DFT results

formula, space group, theory, result
VRuN, I-4m2, DFT-PBE, density of states within about 0.2 eV of the Fermi level 0.837 states/eV per atom
intermetallic Fe₆PtNi, "P4/mmm, No. 123", DFT-r2SCAN, density of states within about 0.2 eV of the Fermi level 0.578 states/eV per atom; spin polarisation near the Fermi level -57.28 %; largest spin moment on one atom 3.126 μB